Simulation summary

Ag3AsSe4 (#215), Cl(Se) center, 1 in 16 / hybrid DFT (HSE06) (remark: doubtful: the run may have ended in a false, metastable or unconverged electronic or spin state) / electronic density of states near the Fermi level (within about 0.4 eV) 0.286 states/eV per atom
ordered W0.5Mo0.5S1.5Se0.5, Br(Se) center in a sheet, 1 in 6 / MACE-MPA-0 (machine-learned potential) / energy of substitution 0.52 eV
MnPd5S (#123), vanadium-for-Mn substitution, 1 in 4 / hybrid DFT (HSE06) / total spin moment per cell 17.18 μB / largest single-site spin moment (m_max) 4.434 μB
Cu3Ag2Zn (Cmmm) / DFT-PBEsol / E_form 0.03 eV/atom
PdSe6I2, 2D sheet / r2SCAN+D3(BJ) / EA 4.51 eV
Mn4GeS8 (#216), (001) surface plane, 13.9 Å film / r2SCAN+rVV10 (remark: doubtful: it includes the strain energy of another functional's geometry) / specific surface energy 0.35 J m⁻²
SrAlSiH (#156), (11-20) surface plane, 8.4 Å film / hybrid DFT (HSE06) / EA 3.17 eV
Mg2CrCo3S8 (#166), Sn(Co) center, 1 in 6 / DFT (r2SCAN) (remark: not the ground state) / total spin moment per cell 7 μB / largest single-site spin moment (m_max) 2.821 μB
CoPt2Cu (#166) / BEEF-vdW / magnetic moment per atom 0.58 μB/atom
GaB2As3 (#8) / PET-OMat-S (machine-learned potential) / mean atomic volume 16.8 Å³/atom
BaNi2SnSb (#129), (100) surface plane, 4.5 Å film / DFT (r2SCAN) / average nearest-neighbor distance ⟨d_NN⟩ 2.600 angstrom / distance between the top and bottom atomic planes of the slab 2.689 angstrom / smallest interatomic separation 2.484 angstrom
Ca3Ag3As2Sb (P-62m), (10-10) surface, 18.7 Å film / DFT (LDA) / electron work function 2.46 eV